Within rev-vdW-DF2, Cu2MnIn [Fm-3m] is found to have a formation energy from the elements of 0.1 eV/atom.
Within MS2, epsilon-iron monosilicide [P2_13, cubic] is found to have a formation energy from the elements of -0.4 eV/atom. As measured, it has a formation enthalpy of -19 kcal/mol, or -0.412 eV/atom (298 K).
Li2GeO3 [Cmc21] was studied in B3LYP, where its formation energy from the elements equals -2.2 eV/atom.
cubic Ba6Ge25 [P4_132, cubic] was studied in revPBE+D3, where its formation energy from the elements equals -0.3 eV/atom.
Within HSE06, corrected for spin-orbit coupling, Heusler SnHfRu2 [Fm-3m, cubic] is found to have a formation energy from the elements of -0.9 eV/atom.
Within HSE06, trigonal titanium dibromide (TiBr2) [P-3m1, trigonal] is found to have a formation energy from the elements of -1.5 eV/atom. In the lab, it shows a formation enthalpy of -407 kJ/mol, or -1.41 eV/atom (298 K).
hexagonal Co3Nb [P6_3mc, hexagonal] was studied in HSEsol, where its formation energy from the elements equals 0.0 eV/atom. In the lab, Co3Nb (phase not stated) shows a formation enthalpy of -14.1 kcal/mol (298 K).
Within rev-vdW-DF2, tetragonal iron(II) telluride [P4/nmm, tetragonal] is found to have a formation energy from the elements of 0.0 eV/atom.